Al3PAs2 [I-4m2, #119], (100)-oriented surface, 7.9 Å film by DFT (LDA) → computed direct band gap 1.544 eV
HfSnO4 [Pmma], N substituting for O (next to 1 Hf and 1 Sn), 6.25% N by DFT-r2SCAN → computed maximum gap around the Fermi energy 1.622 eV, computed energy gap between occupied and unoccupied states 1.622 eV
GeSiCSn [R3m, #160], Ge(Si)[0], under -2% of biaxial strain in the (0001) plane (on the ordered crystal's own axes), 28-atom cell by optB88-vdW → DOS within ~0.4 eV of EF 0.053 states/eV per atom
Al2H3P3O9 [P6_3/m, #176], Cl(O) (2-fold site), 1 in 18 by DFT-PBE → unit-cell edge length c 7.295 angstrom, ⟨dNN⟩ at the dopant site 2.333 angstrom, per-atom volume change ΔV/V0 5.816 %
6H-ZnS [P63mc], (10-10) surface, 11.1 Å film by DFT (LDA) → E_vac − E_CBM 4.62 eV; vs measured: ZnS (phase not stated): electron affinity 3.9 eV (300 K)
alpha-cristobalite germanium(IV) oxide [P4_12_12, #92], (001)-oriented surface, 7.2 Å film by DFT-r2SCAN → valence band maximum below the vacuum level 8.33 eV
Li2SiGeO5 [Cc, #9] by SevenNet-0+D3(BJ) (machine-learned potential) → bulk modulus 71 GPa
Y3Sc4N7 [C2/m] by DFT (LDA) (remark: doubtful: it includes the strain energy of another functional's geometry) → E_f -2.40 eV atom⁻¹